Calculated properties

| Compound | Symmetry | System | Method | Remark | Result | experiment |
|---|---|---|---|---|---|---|
| Ba1 La1 P2 Pd2(11-20) slab | P-3m1, No. 164 | 4.2-Å-thick slab | r²SCAN | doubtful | mean density of states in a window of roughly ±0.2 eV centred on EF 0.809 states/eV per atom | - |
| A15 triniobium tin | - | germanium-on-tin substitution, sublattice concentration 1/8 | r2SCAN+rVV10+SOC | - | mean density of states in a window of roughly ±0.4 eV centred on EF 1.065 states/eV per atom | - |
| Cs2TaBr2I4 | C2/m | (110) surface, 12.9 Å film | SevenNet-l3i5 (machine-learned potential) | - | surface formation energy 0.01 J/m^2 | - |
| Fe1 Pt4 Rh5(101) slab | P4/mmm, No. 123 | 10.7-Å-thick slab | GGA-PBEsol | not the ground state | mean NN distance 2.600 Å; geometric slab thickness excluding atomic radii 10.06 Å; shortest interatomic contact 2.481 Å | - |
| Au5 Ba2 Pt5 | Pmmm, No. 47 | - | rev-vdW-DF2 | - | mean density of states in a window of roughly ±0.4 eV centred on EF 0.497 states/eV per atom | - |
| Al4 Sc1 Ti2 | I4/mmm, No. 139 | zirconium-on-titanium substitution, sublattice concentration 1/8 | PET-MAD-S 1.6 (machine-learned potential) | - | substitutional energy 0.19 eV | - |
| Au1 Ir2 Mg3 Y3(10-10) slab | P-62m, No. 189 | 12.7-Å-thick slab | r²SCAN | - | mean density of states in a window of roughly ±0.2 eV centred on EF 0.607 states/eV per atom | - |
| thortveitite-type In2Ge2O7 | C2/m | Er substituting for In, 1 in 6 | GGA-PBEsol | - | calculated largest energy gap near the Fermi level 0.781 eV; calculated HOMO-LUMO gap 0.781 eV | undoped In2Ge2O7 (C2/m): band gap 4.43 eV |